Crystal, Space group, Theory, Remark, Magnetic moment [Bohr magnetons per atom]
ZrAuGa2, P4/mmm, DFT (r2SCAN), -, 0.00
Hg2CdSe2S, "Cmc21, no. 36", DFT (r2SCAN), -, 0.00
Li7VN4, "P-43m, no. 215", DFT (r2SCAN), -, 0.00
InWO4, "Cmmm, no. 65", r2SCAN+rVV10, the magnetic order is undecided, 0.17
MoO(PO4), "P4/n, no. 85", r2SCAN+U+rVV10, the magnetic order is undecided, 0.14
TiNb4C4, "C2/m, no. 12", DFT (r2SCAN), -, 0.00
ScTiCN, "R3m, no. 160", DFT (r2SCAN), -, 0.00
SrAg8In4, I4/mmm, DFT (r2SCAN), -, 0.00